{"formula": "Zr4Al", "sg": "I4/m", "xc": "MACE-MPA-0 (machine-learned potential)", "elastic constant C44 [GPa]": 72.11, "Poisson's ratio (Hill average)": 0.346, "longitudinal speed of sound in a polycrystal [km/s]": 4.946, "transverse speed of sound in a polycrystal [km/s]": 2.401, "elastic Debye temperature [K]": 289.6}
{"formula": "MnPS3", "sg": "C2/m", "case": "Co substituting for Mn, 1 in 6", "xc": "LDA", "computed widest gap near the Fermi level [eV]": 0.680, "computed gap between filled and empty levels [eV]": 0.000, "measured": "undoped MnPS3 (monoclinic, C2/m): band gap 3.0 eV"}
{"formula": "La5P4S", "sg": "I4/mmm", "case": "(100) surface, 8.4 Å film", "xc": "r2SCAN-L", "remark": "doubtful", "density of states within about 0.2 eV of the Fermi level [states/eV per atom]": 0.368}
{"formula": "Al8Si (aluminum silicide)", "sg": "I4/mmm, No. 139", "case": "aluminum-site cadmium (next to 10 Al and 2 Si), 1 in 64", "xc": "HSEsol", "density of states within about 0.4 eV of the Fermi level [states/eV per atom]": 0.360}
{"formula": "Cs2SrPb2Se4 (cesium strontium lead selenide)", "sg": "C2/m, No. 12", "case": "neutral native cesium interstitial, 27-atom cell, from the pure elements", "xc": "r2SCAN", "remark": "doubtful", "defect formation energy [eV]": 0.56}
{"formula": "CsCaI3 (cesium calcium iodide)", "sg": "R-3c, No. 167", "case": "(10-10) face, 7.5 Å film", "xc": "PET-OMat-S (machine-learned potential)", "surface energy [J/m2]": 0.14}
{"formula": "IrRh2Pt intermetallic", "sg": "R-3m, No. 166", "case": "(10-10) face, 7.8 Å film", "xc": "HSE06", "computed band gap [eV]": 0.00}
{"formula": "Ca6ZnAl intermetallic", "sg": "C2/m, No. 12", "case": "neutral calcium vacancy defect (12-fold site), 32-atom cell", "xc": "HISS", "density of states within about 0.4 eV of the Fermi level [states/eV per atom]": 0.624}
{"formula": "BaPt4Si4 (barium platinum silicide)", "sg": "I4/m, No. 87", "case": "(100) face, 8.4 Å film", "xc": "optPBE-vdW", "work function [eV]": 4.38}
{"formula": "ScIn3Si4O14", "sg": "R-3m, No. 166", "xc": "SevenNet-0 (machine-learned potential)", "remark": "doubtful: the cell and its end members may not have kept one structure", "energy of mixing from In2Si2O7 and Sc2Si2O7 in the Fd-3m structure [meV/atom]": 4.899}
{"formula": "Ba2As (barium arsenide)", "sg": "I4/mmm, No. 139", "xc": "r2SCAN", "density of states within about 0.2 eV of the Fermi level [states/eV per atom]": 0.541}
{"formula": "Ti2B3 (titanium boride)", "sg": "Cmcm, No. 63", "xc": "HSE06", "density of states within about 0.4 eV of the Fermi level [states/eV per atom]": 0.221}
{"formula": "wurtzite ZnSe", "sg": "P63mc", "case": "Te substituting for Se, 1 in 18", "xc": "HSE06", "lattice constant a [Å]": 4.044, "lattice constant c [Å]": 6.634, "mean distance from the doped site to its 4 nearest neighbours [Å]": 2.609, "change in volume per atom [%]": 1.318}
{"formula": "CaRh2B2 (calcium rhodium boride)", "sg": "Fddd, No. 70", "case": "(010) face, 4.6 Å film", "xc": "r2SCAN", "work function [eV]": 4.20}
{"formula": "CaAgO2 (calcium silver oxide)", "sg": "C2/m, No. 12", "xc": "LDA", "computed band gap [eV]": 0.00}
{"formula": "Sn3GeSSe7", "sg": "Cm", "case": "sheet, 1 layer", "xc": "rVV10", "computed smallest direct gap [eV]": 0.435}
{"formula": "La2Pt3Zn4In intermetallic", "sg": "P-4m2, No. 115", "case": "neutral platinum antisite on the zinc site (site 2 of 3), 30-atom cell", "xc": "HSE06", "density of states within about 0.4 eV of the Fermi level [states/eV per atom]": 0.433}
{"formula": "Ca2ScCu9 intermetallic", "sg": "C2/m, No. 12", "case": "(100) face, 4.1 Å film", "xc": "r2SCAN", "surface energy [J/m2]": 1.12}
{"formula": "Y2TiPt3Al4 intermetallic", "sg": "P-4m2, No. 115", "xc": "vdW-DF2", "density of states within about 0.4 eV of the Fermi level [states/eV per atom]": 0.701}
{"formula": "Mg3BN3", "sg": "P63/mmc, No. 194", "case": "magnesium-site tungsten (3-fold site), 1 in 24", "xc": "PET-OMat-S (machine-learned potential)", "substitution energy [eV]": 3.56}
{"formula": "YSc2InN4 (yttrium scandium indium nitride)", "sg": "C2/m, No. 12", "xc": "SevenNet-0 (machine-learned potential)", "energy of formation [eV/atom]": -1.35}
{"formula": "IrCo3Al4 intermetallic", "sg": "P4/mmm, No. 123", "xc": "LDA", "largest spin moment on one atom [μB]": 0.000}
{"formula": "Mg5Rh4In intermetallic", "sg": "P4/mmm, No. 123", "xc": "r2SCAN+rVV10", "density of states within about 0.4 eV of the Fermi level [states/eV per atom]": 0.464}
{"formula": "AuCu I", "case": "copper-site lithium, 1 in 16", "xc": "MACE-MPA-0 (machine-learned potential)", "substitution energy [eV]": -1.04}